DFT results

When the (111) surface of tungsten (W) (d_slab = 10.1 Å) is calculated with PBE, the E_vac − EF is 4.22 eV. When the (111) surface of W (Im-3m) is measured, the work function is 4.6 eV ((111) face, clean substrate before CO adsorption).
When 1T-tin disulfide is calculated with PET-OMat-S+D3(BJ) (machine-learned potential), the V/N is 22.6 A^3/atom.
When zinc blende ZnO is calculated with LDA, the computed smallest valence-to-conduction band gap at the same k-point is 0.621 eV. Experimentally, it has a band gap of 3.27 eV (zinc blende).
When ZnReTaSc in F-43m, #216 is calculated with PBEsol, the unit cell dimension a is 6.390 Å.
When the (100) surface of Ru3Co in Imm2 (4.0 Å film) is calculated with PBE (remark: doubtful: it includes the strain energy of another functional's geometry), the surface energy γ is 3.13 J m⁻².
We ran PBE on a neutral Ti vacancy in TiSiO4 in Pnc2 (24-atom cell) and found that its total magnetic moment per cell is 4 Bohr magnetons and its largest local spin magnetic moment μ_spin is 0.574 Bohr magnetons.
We ran SevenNet-l3i5 (machine-learned potential) on a neutral N vacancy (next to 6 Zr) in HfZrN2 in P-3m1 (32-atom cell, from the pure elements) and found that its defect formation enthalpy ΔHf is 3.29 eV.
When the (0001) surface of α-alumina in R-3c, #167 (d_slab = 4.4 Å) is calculated with PET-OMat-S+D3(BJ) (machine-learned potential), the surface energy γ is 2.14 J m⁻². When Al2O3 (R-3c) is measured, the mean surface energy is 1 J/m² (from equilibrium with liquid nickel, sessile drop).
We ran PET-OMat-S (machine-learned potential) on VScSi2 in Pmc2_1, #26 and found that its V/N is 15.4 A^3/atom.
When W3NbSe8 in Pmm2, #25 is calculated with r2SCAN+D3(BJ), the formation energy per atom is -0.70 eV/atom.
We ran HSE06 on a 2D slab of ZrHf2Se6 in C2/m, #12 (number of layers: 2) and found that its computed energy band gap is 1.00 eV.
When the (110) surface of rock salt lead telluride in Fm-3m, #225 (d_slab = 9.3 Å) is calculated with PBE, the mean distance to the closest neighbouring atom is 3.079 Å, the slab thickness d between the centres of the outermost atoms is 7.270 Å and the smallest interatomic separation is 3.070 Å.
We ran PBE on a cadmium-for-iron substitution (CdFe) in FeBi2ScO6 in R3, #146 (1/4 substitution) and found that its unit cell dimension a is 5.746 Å, its c-axis lattice parameter is 14.49 Å, its average nearest-neighbor distance at the 6-coordinate dopant site is 2.306 Å and its ΔV_atom/V_atom is 1.736 %.
We ran PBEsol on La4S3OTe2 in C222, #21 (remark: doubtful) and found that its hole effective mass mh* harmonically averaged over directions is 0.467 m0.
We ran r2SCAN on V substituting for Ti in Ti2CSn MAX phase in P63/mmc (under +1.6% of biaxial strain in the (0001) plane (on the ordered crystal's own axes), 1 in 16) (remark: doubtful) and found that its ΔE_sub is 0.98 eV.
We ran PBE on the (110) surface of GaLi2PTe in P4/mmm, #123 (d_slab = 10.1 Å) (remark: doubtful: it includes the strain energy of another functional's geometry) and found that its surface energy γ is 0.22 J m⁻².